At the r2SCAN+rVV10 level, wurtzite-type AlN with zinc substituted on 16.7% and hafnium on 16.7% of the cation sites ((0001) film under -3% biaxial strain, one quasirandom Al32Zn8Hf8N48 supercell, lowest of the unconstrained polarization-reversal paths found, 48 f.u. reversed) (remark: not checked against measurements) shows a barrier height for polarization switching of 70.0 meV per formula unit.
According to RPBE on rescaled r2SCAN geometries, an unsupported (110) film with a thickness of 1.12 nm, made of tungsten (W) (#229) (5 atomic planes, ordered array of 7 N adatoms per nm² on the upper surface) (remark: not checked against measurements) has an E_ads per N atom (vs. ½ N2, negative = exothermic, ZPE excluded) of -1.36 eV.
According to r2SCAN ΔSCF on r2SCAN+rVV10 geometries, a C atom (in CHO; bonded to H and O, and to O of the surface) of reacted CO (turned into CHO2 (with OH from the slab, on Ge)) on OH/H-terminated Ge(100)-(2×1) (one of each per dimer, all OH on the same side of the dimer row) (surface concentration Γ = 0.78 nm⁻²) (remark: not checked against measurements; other products may be lower; less sure, as electrons probably drifted into a level that the hole pulls down) has a C 1s binding energy minus that of C bonded to O in gaseous CO of -3.58 eV and a core-hole screening part of the C 1s CLS relative to C bonded to O in an isolated CO molecule of -4.53 eV.
At the RPBE-D3(0) on r2SCAN+rVV10 geometries level, one H2 molecule on free-standing graphene with a ten-atom hole (two fused rings) whose 8 rim atoms each carry one H (remark: r2SCAN+rVV10 missed its lab check on the few such cases measured; partly strain, at r2SCAN+rVV10's lattice constant; this method shows no barrier at that structure) shows an activation barrier Ea for the physisorbed species to penetrate the sheet of -0.013 eV.
At the r2SCAN meta-GGA level, a Mn_i center in cubic yttrium oxide (#206) shows a r_min(Mn–O), charge state q = +4 of 1.94 Å, a r_min(Mn–O), charge state q = +3 of 1.94 Å, a r_min(Mn–O), charge state q = +2 of 1.94 Å, a r_min(Mn–O), charge state q = +1 of 1.90 Å, a r_min(Mn–O), charge state q = 0 of 1.84 Å and a r_min(Mn–O), charge state q = -1 of 1.83 Å.
At the r2SCAN+rVV10//rev-vdW-DF2 level, the reaction IrCp(CO)2* → IrCp(CO)* + CO* on Ir(211) precovered with 5.5 H per nm² (1.82 nm² cell) (remark: the same calculation in rev-vdW-DF2 missed its lab check on clean surfaces' barriers; an adsorbate's ring lies on the surface, and has nearly left its metal) shows a forward activation barrier from the adsorbed reactant of 0.08 eV.
According to HSE06 hybrid DFT, Sc on Ga's site next to interstitial Be in wurtzite GaN (P63mc) (in its lowest form at each charge) (remark: not checked against measurements) has a lowest principal elastic dipole moment at charge +2 and EF = Ev (positive sign: defect expands the lattice) of 13.1 eV, a second-largest principal value of the elastic dipole tensor Pij at q = +2 with the Fermi level at the valence band edge (positive sign for expansion) of 15.0 eV and a largest elastic dipole eigenvalue at charge +2, Fermi energy at the valence-band maximum (positive if the lattice expands) of 18.0 eV.
According to HSE06 hybrid DFT, Ge on Zn's site in zinc-blende ZnS (F-43m) (with the pure elements as reservoirs) (remark: not checked against measurements) has a formation energy with the Fermi level at midgap of 2.90 eV, a q minimizing the formation energy E_f(q) at EF = Eg/2 above the VBM of 1 e, a defect formation energy at the valence band maximum (q = +2) of -0.40 eV, a defect formation energy at the valence band maximum (q = +1) of 1.21 eV and a defect formation energy at the valence band maximum (q = 0) of 2.92 eV.
At the HSE06 on r2SCAN geometries level, an O atom (bonded to 1 In and 2 Ga; 2.76 Å from the defect) at interstitial H (charge -1; as H on metal; nearest metals Ga at 1.5 Å, In at 2.7 Å, Ga at 2.8 Å, Ga at 3.5 Å and Ga at 3.6 Å) in non-crystalline In-Ga oxide of metal composition In:Ga = 1:2 (remark: such values missed their lab check; a learned potential made the glass; usually not the lowest form at this charge; includes a lasting rearrangement of the glass) shows a ¹⁷O QCC (C_Q) of 6.53 MHz.
At the LDA on r2SCAN+rVV10 geometries level, a free-standing (010) film of 6 cation layers cut from polar orthorhombic (Pca21) Hf0.5Zr0.5O2 (polar axis c, Hf and Zr in alternate planes, at +3% biaxial strain, bare) (remark: not checked against measurements; it may have no barrier to the lower form; only metastable) shows a γ_surf (mean of both faces, relative to the equally strained crystal) of 1.84 J m⁻², an excess energy over the strain-free bulk monoclinic polymorph (P21/c) of 695.5 meV per cation and an abs(E_vac(top face) − E_vac(bottom face)) of 0.00 eV.
At the PBEsol on r2SCAN geometries level, Ag at an W site in a-W50Si20N30 (site-averaged) (remark: not checked against measurements; a learned potential made the glass; the glass settled further at some sites) shows a substitutional defect formation energy (bulk Ag and bulk W reservoirs) of 2.06 eV.
At the DD-PBE0 on HSE06 geometries level, F_O–Mg_Al in α-alumina (#167) (charge -1, spin 1/2, about C1 symmetry, nucleus: Al with 5 O at 1.83 to 2.04 Å, with the most spin) (remark: this charge is never the stable one; the isotropic part lacks core polarization) shows a ²⁷Al Fermi contact coupling A_iso of 816 MHz and a b(²⁷Al) = (A∥ − A_iso)/2 of 29.1 MHz.
At the HISS level, interstitial O near the interface of amorphous SiO2 on amorphous InGaZnO4 (model 2) (5.1 Å into the amorphous SiO2 from interface 1, bonded to 2 Si at charge 0, Fermi level at the VBM of amorphous InGaZnO4, against O2 molecules) (remark: one site in one model; the defect moves or rebonds away from this site; not checked against measurements) shows a ΔHf (q = 0) of 1.04 eV.
At the HISS level, a dangling bond on an N atom bonded to three Ga, near the HfO₂–GaN(0001) interface (1.2 Å into the GaN from interface 2, the N face, (000-1), of GaN against HfO2, total charge 0, reaction: N• + H2 → N-H + H) (remark: one path at one site in one model; the released atom ends up bonded, not free; the products have a lower arrangement; not checked against measurements) shows an energy of the transition state relative to the final state of 2.64 eV and a reaction energy ΔEr (EFS − EIS) of -2.31 eV.
According to r2SCAN meta-GGA, BP (F-43m) with O on 1.56% of the P sites (6.7×10²⁰ cm⁻³) (periodic array of neutral dopants, at the undoped r2SCAN lattice, site symmetry 3m) (remark: not checked against measurements) has a mean Δa/a0 (free cell) of -0.142 %, a linear lattice dilation per unit dopant density of -2.13 Å³ and a calculated Eg(strained) − Eg(unstrained) for the dopant-induced lattice strain alone of -0.006 eV.
At the rev-vdW-DF2 level, the surface reaction CH3N(CH3)CHC(CH2)O_ads → CH3N(CH2)CHC(CH2)O_ads + H_ads on NiSi(010) terminated by both Ni and Si atoms (axis convention b < a < c) (remark: this method missed its lab check) shows a forward activation barrier from the adsorbed reactant of 1.23 eV.
According to r2SCAN meta-GGA, Nb_Hf–Si_Hf in baddeleyite-type hafnium oxide (N↑ − N↓ equivalent to 1 μB at q = -2 and 2 μB at q = -3) (remark: may be a broken-symmetry spin state; the pair isn't bound at some charges; the host also self-traps holes; such energies were too low in their lab check) has an Eem for hole capture at q = -3 (vertical, if radiative) of 3.59 eV.
According to HSE06 hybrid DFT, a near-interface Zn vacancy in an a-HfO2/a-InGaZn4O7 stack (2.2 Å into the a-InGaZn4O7 from interface 1) (remark: one site in one model; the defect moves or rebonds away from this site; includes a wider rearrangement of the stack; a lower state of another sort isn't counted; this method missed its lab check) has a Fermi level above the amorphous InGaZn4O7 VBM at which charge states +2 and +1 have equal formation energy of 1.31 eV and a Fermi level above the amorphous InGaZn4O7 VBM at which charge states +1 and -2 have equal formation energy of 1.35 eV.
According to HSE06 hybrid DFT, P_Si–Ti_Hf in zircon-type hafnium silicate (ground-state structure at each charge state q) (remark: the supercell may bias an open shell's anisotropy; not checked against measurements) has a lowest principal elastic dipole moment at charge -1 and EF = Ev (positive sign: defect expands the lattice) of 3.2 eV, a second-largest principal value of the elastic dipole tensor Pij at q = -1 with the Fermi level at the valence band edge (positive sign for expansion) of 4.3 eV and a largest elastic dipole eigenvalue at charge -1, Fermi energy at the valence-band maximum (positive if the lattice expands) of 6.4 eV.
According to HSE06-D3(BJ) on r2SCAN+rVV10 geometries, a parallel MgCl2-on-ZrS2 heterobilayer sliding from the AbC AbC to the AbC BcA configuration (stacking sequence read from the bottom up, capital letters denote anions, lattice-matched by strain) (remark: not checked against measurements) has a Δ(V_vac,top − V_vac,bottom) of -28.9 mV and a 2D switchable OOP polarization (half the absolute change in dipole moment per area) of 0.128 pC/m.
At the TASK on r2SCAN+rVV10 geometries level, the W/o-HfO2/W stack in short circuit ((001)-oriented Pca2_1 film, (110)-oriented metal) (8 cation planes thick, bcc W strained to fit the film, abrupt single-domain model, polarization counted from cubic fluorite, with 1/2 H added for each outermost cation at its top interface) (remark: not checked against measurements; such voltages were far off in lab checks, mostly with the wrong sign) shows a built-in voltage (ΦBn,top − ΦBn,bottom)/q at D = 0 of 0.01 V.
At the r2SCAN+rVV10 level, a surface Ti atom (bonded to 5 N, and to Si of the adsorbate; level with the adsorbate-free surface's top heavy atom) beside the adsorbed product of the step SiH4 → SiH3* + H* on clean TiN(100) surface (surface concentration Γ = 0.86 nm⁻²) (remark: the program warned about the relaxation's electronic state; the product may have lower forms) shows a length of the shortest titanium–nitrogen bond of 2.11 Å, a maximum Ti–N bond length of 2.15 Å and a distance from surface Ti to the bonded Si atom of the adsorbate of 2.63 Å.
At the HSE06 ΔSCF on r2SCAN+rVV10 geometries level, a surface O atom (bonded to H and Si, and to Mn of the adsorbate; donating an H bond to O; 0.3 Å below the adsorbate-free surface's top heavy atom) beside the adsorbed product of the step O-H* + Mn(MeCp)(CO)3 → O-Mn(CO)3* + MeCpH on α-cristobalite SiO2(101) slab with single (Q3) silanols at a coverage of 4.9 nm⁻² (surface concentration Γ = 0.61 nm⁻²) (remark: its lab check passed, but had no case like this; the product may have lower forms) shows an O 1s binding energy (referenced to the vacuum level of the adsorbate-free surface, calibrated to one measured line) of 538.74 eV and a XPS chemical shift of O 1s from the substrate component of 0.79 eV.
At the HSE06 on r2SCAN geometries level, an O atom (bonded to 4 Zn; to 5 Zn without the defect; 2.54 Å from the defect) at an O vacancy (charge +2; the missing O was bonded to 1 Ga and 2 Zn; nearest metals Ga at 2.4 Å, Zn at 2.7 Å, Zn at 2.7 Å, Zn at 2.7 Å and Zn at 2.8 Å) in non-crystalline Ga-Zn oxide of metal composition Ga:Zn = 1:5 (remark: such values missed their lab check; a learned potential made the glass) shows a ¹⁷O QCC (C_Q) of -2.39 MHz.